Simulation summary

- amorphous InGaZnO4 surface with 6.9 OH groups per nm², band of the symmetric Mo-O stretch of O bonded to Mo (one mode per cell) at the reacting site before the step O-MoO2Cl* + H2O → O-MoO2(OH)* + HCl (earlier: MoO2Cl2 binds at O-H and loses Cl as HCl), A_cell = 1.2 nm²: rev-vdW-DF2 (remark: one small patch, and a learned potential made the glass) average length of the stretching bonds 1.712 angstrom
- α-cristobalite SiO2(101) surface with 2.4 trimethylsiloxy and 2.4 OH groups per nm², band of the antisymmetric C-H stretch of CH3 bonded to Si (10 modes per cell) at the reacting site after the step O-H* + SiMe3(NMe2) → O-SiMe3* + HNMe2, A_cell = 1.6 nm²: GGA-PBEsol (remark: one of several forms of this termination; the product may have lower forms) average length of the stretching bonds 1.103 angstrom
- AlN(10-10) surface with each top-layer Al capped by one NH2 and each top-layer N by one H, band of the Al-N stretch of NH2 bonded to Al (mixed with the motion of the slab's own bonds; the lower in wavenumber of 2 such; 5 modes per cell) at the reacting site before the step N-H* + HfCl4 → N-HfCl3* + HCl, A_cell = 0.9 nm²: rev-vdW-DF2 average length of the stretching bonds 1.844 angstrom
- m-HfO2(001), aminated, with bridging NH2 and bridging OH densities of 3.8 and 3.8 per nm² respectively, band of the Hf-N stretch of NH bonded to three Hf (mixed with the antisymmetric Hf-O stretch of O bonded to three Hf; skeletal bend at Hf bonded to N and five O; the lower in wavenumber of 2 such; one mode per cell) at the reacting site after the step N-H* + HfCl4 → N-HfCl3* + HCl, A_cell = 1.1 nm²: r2SCAN+rVV10 (remark: the product may have lower forms) average length of the stretching bonds 2.067 angstrom, bond-parallel Cartesian force constant k∥ between the two bonded atoms 11.6 eV/Å²
- bare Al(111), band of the C-C stretch of CH bonded to two C (the 2nd highest in wavenumber of 4 such; 2 modes per cell) at the reacting site after the step RuCp2 → Ru(C5H5)* + C5H5*, 1.1 nm² cell: r2SCAN+rVV10 (remark: the product may have lower forms) average length of the stretching bonds 1.418 angstrom, bond-parallel Cartesian force constant k∥ between the two bonded atoms 27.9 eV/Å², participation of the named motion in the band 73 %
- β-Si3N4(0001) with 6.0 NH2/nm² and 6.0 NH/nm², band of the symmetric N-H stretch of hydrogen-bonded NH2 bonded to Hf and Si (one mode per cell) at the reacting site before the step N-H* + N-HfCl3* → (N)2HfCl2* + HCl (earlier: HfCl4 binds at N-H and loses Cl as HCl), A_cell = 1.5 nm²: GGA-PBEsol average length of the stretching bonds 1.033 angstrom
- bare Mo(110), band of the antisymmetric C-H stretch of CH3 bonded to Mo and Si (2 modes per cell) at the reacting site after the step SiMe3(NMe2) → SiMe3* + NMe2*, 1.1 nm² cell: GGA-PBEsol (remark: the product may have lower forms) average length of the stretching bonds 1.103 angstrom
- Si(111), with one OH on each top Si atom, band of the Si-O stretch of OH bonded to Si (the higher in wavenumber of 2 such; one mode per cell) at the reacting site before the step O-H* + HfCl4 → O-HfCl3* + HCl, 1.2 nm² cell: r2SCAN+rVV10 (remark: an idealized termination) average length of the stretching bonds 1.672 angstrom, bond-parallel Cartesian force constant k∥ between the two bonded atoms 22.7 eV/Å²
- pristine Ru(0001), band of the antisymmetric W-C stretch of C bonded to O and W (one mode per cell) at the reacting site before the step W(CO)5* → W(CO)4* + CO* (earlier: W(CO)6 dissociates at its bond to CO), A_cell = 1.0 nm²: r2SCAN+rVV10 average length of the stretching bonds 2.034 angstrom, bond-parallel Cartesian force constant k∥ between the two bonded atoms 8.6 eV/Å², participation of the named motion in the band 72 %
- pristine Cu(111), band of the symmetric Si-C stretch of CH3 bonded to Si (one mode per cell) at the reacting site after the step SiMe3(NMe2) → SiMe3* + NMe2*, A_cell = 0.9 nm²: GGA-PBEsol (remark: the product may have lower forms) average length of the stretching bonds 1.898 angstrom
- bare Ir(111), band of the C-C stretch of CH3 bonded to C (one mode per cell) at the reacting site before the step Et* + H* → C2H6 (earlier: C2H6 dissociates at a bond to H), 1.0 nm² cell: GGA-PBEsol average length of the stretching bonds 1.507 angstrom
- anatase TiO2(101), bare, band of the Mo-O stretch of O bonded to Mo and Ti (one mode per cell) at the reacting site before the step MoO2Cl* → MoO2* + Cl* (earlier: MoO2Cl2 dissociates at its bond to Cl), A_cell = 1.2 nm²: rev-vdW-DF2 average length of the stretching bonds 1.758 angstrom
- W(110), with half a layer of O in threefold hollows (2×1), band of the W-O stretch of O bonded to Hf and two W (one mode per cell) at the reacting site after the step HfCl4 → HfCl3* + Cl*, 1.1 nm² cell: GGA-PBEsol (remark: the product may have lower forms) average length of the stretching bonds 2.151 angstrom
- clean bixbyite-type In2O3(111) surface, band of the Mo-Cl stretch of Cl bonded to Mo (one mode per cell) at the reacting site after the step MoO2Cl2 → MoO2Cl* + Cl*, A_cell = 1.8 nm²: GGA-PBEsol (remark: other bonds also changed, which the equation doesn't show; the product may have lower forms) average length of the stretching bonds 2.242 angstrom
- clean germanium (100) surface with p(2×2) dimer buckling, band of the Mo-Cl stretch of Cl bonded to Mo (one mode per cell) at the reacting site after the step MoO2Cl2 → MoO2Cl* + Cl*, A_cell = 1.3 nm²: rev-vdW-DF2 (remark: the product may have lower forms) average length of the stretching bonds 2.273 angstrom
- (0001)-oriented α-Al2O3 with a hydroxylated surface (15.3 bridging OH sites/nm²), band of the antisymmetric Si-C stretch of CH3 bonded to Si (mixed with the Al-O stretch of OH bonded to two Al; rock of CH3 bonded to Si; 2 modes per cell) at the reacting site after the step O-H* + SiMe3(NMe2) → O-SiMe3* + HNMe2, A_cell = 1.4 nm²: GGA-PBEsol (remark: the product may have lower forms) average length of the stretching bonds 1.882 angstrom